Computed values

Ir$_{2}$TaV in I-4m2 by PBEsol+DMFT → calculated band gap 0.00 eV
PdAgAl2 in P4/mmm by PET-OMat-S (machine-learned potential) (remark: without LO-TO splitting) → highest zone-center phonon 290 cm-1
PoGa2S4 in I4/m, +3.6% biaxial strain in the (001) plane, other dimensions held by r²SCAN+rVV10 → energy relative to the unstrained cell 8.621 meV/atom, mean in-plane stress, positive in tension 1.449 GPa
Cu$_{2}$In$_{2}$S$_{2}$Se$_{3}$Zn in Cm by GW (G0W0@HSE06) → calculated band gap 0.91 eV
CaLaIrCu in Amm2 by PET-MAD-S 1.6 (machine-learned potential) → volume 23.4 Å³/atom
RuIn2 in P4/mmm by r²SCAN → resistivity at 300 K 6.9 μΩ cm
Ag$_{2}$PbS$_{4}$Sr in I-42m by r²SCAN+SOC → density of states within about 0.2 eV of the Fermi level 0.554 states/eV per atom
KTlI2 in R3m, +3% uniaxial strain along [11-20] by DD-RSH-CAM → calculated band gap 4.50 eV